ωB97M-V//r²SCAN+rVV10 gives the reaction N-H* + N-SiH2(NHtBu)* → (N)2SiH2* + tBuNH2 (later ligand exchange; following N-H* + SiH2(NHtBu)2 → N-SiH2(NHtBu)* + tBuNH2; the grafted Si is bonded to one NH of the surface) on β-Si3N4(0001) with 6.0 NH2 and 6.0 NH per nm² (1.50 nm² cell) (remark: not checked against measurements) an E_rxn to fully separated products of 0.61 eV, a pre-desorption reaction energy (to adsorbed products) of 0.30 eV and an energy cost of desorbing the gaseous product from the surface of 0.32 eV. RPBE//rev-vdW-DF2 gives the reaction C6H6* + O* → cyclo[CCHCHCHCHCH]* + OH* on Ir(211) (remark: not checked against measurements) an energy of reaction with all species adsorbed separately of 0.76 eV. r²SCAN+rVV10//rev-vdW-DF2 gives the reaction Al(CH3)F2* → Al(CH3)F* + F* on Ru(0001) (remark: this method puts whole depositions too far uphill) an energy of reaction with all species adsorbed separately of 0.74 eV. r²SCAN+rVV10 gives the reaction [C4H10O3P]H* + Hf(MeCp)2Me(OMe) → [C4H10O3P]Hf(MeCp)2(OMe)* + CH4 (Hf(MeCp)2Me(OMe) = methoxo(methyl)bis(methylcyclopentadienyl)hafnium) at a full inhibitor layer of butylphosphonic acid (bound by BuPO3H2 + OH* → PC4H10O3* + H2O; 3.3 per nm²) on amorphous HfO₂ with 6.7×10¹⁴ OH/cm² (1.19 nm² cell) (remark: not checked against measurements; one patch of a glass that a learned potential made; other bonds change too) a ΔE, separated reactants → adsorbed products of -1.19 eV and a net reaction energy with reactants and products at infinite separation of -2.00 eV.